Ti2PbSiO8 in P3m1, no. 156 (pressure: 4 GPa) was studied in PBEsol, where its electron effective mass equals 0.86 m0.

Sn3SO6 in Cmcm, no. 63 (pressure: 2 GPa) was studied in LDA (remark: doubtful), where its electron effective mass equals 0.63 m0.

ordered Ge0.5Sn0.5BrI in R3m, no. 160 was studied in rev-vdW-DF2, where its electron effective mass equals 0.36 m0.

Within PBE, a sheet of TiSn2S6 is found to have an electron effective mass of 0.82 m0.

Within GLLB-SC, Tl2TeCl6 in Fm-3m, no. 225 (+1% strain applied along the [001] axis) is found to have an electron effective mass of 0.51 m0.

Sr2ScNbO6 in P4/mmm was studied in PBEsol (remark: doubtful), where its electron effective mass equals 0.42 m0.

Within PBEsol, cubic PbTiO3 in Pm-3m (remark: doubtful) is found to have an electron effective mass of 0.68 m0.

GeSi2O6 in C222, no. 21 (+3% biaxial strain in (001), no Poisson relaxation) was studied in PBEsol (remark: doubtful: the differences between the cells may be largely numerical noise or rounding), where its electron effective mass equals 0.52 m0.

Within PBEsol, alpha-hexaboron monoxide (+0.8% strain applied along the [1-100] axis) is found to have an electron effective mass of 0.34 m0.

ordered In0.5Ga0.5P0.75As0.25 in R3m, no. 160 was studied in rSCAN, where its electron effective mass equals 0.08 m0.

PbSi3C4 in Cm, no. 8 was studied in GFN1-xTB (tight binding), where its electron effective mass equals 0.59 m0.

Within PBE, ordered Sc0.75In0.25N in R-3m, no. 166 (under biaxial strain of -0.8% in the (0001) plane) is found to have an electron effective mass of 0.42 m0.